DFT results

Calculations on interstitial H near the interface of SiO2 on Si(111) (2.5 Å into the Si from interface 2, bonded to 2 Si at charge +1, bonded to 1 Si at charge -1) with DFT-r2SCAN (remark: one site in one model; the same calculation in HSE06 missed its lab check) yield a transition level above valence band of Si (+1/-1) of 0.56 eV.
With DFT-r2SCAN, we obtain for an O vacancy near the interface of HfO<sub>2</sub>/SiO<sub>2</sub> on the Si(110) substrate (2.5 Å into the amorphous SiO2 from interface 1, the upper (110) face of Si against SiO2, at a site bonded to 2 Si) (remark: one site in one model; one charge is only metastable; not converged with the cell's size; the same calculation in HSE06 missed its lab check) a transition level above valence band of Si (+2/+1) of 1.00 eV, a transition level above valence band of Si (+2/0) of -0.59 eV and a transition level above valence band of Si (+1/0) of -2.19 eV.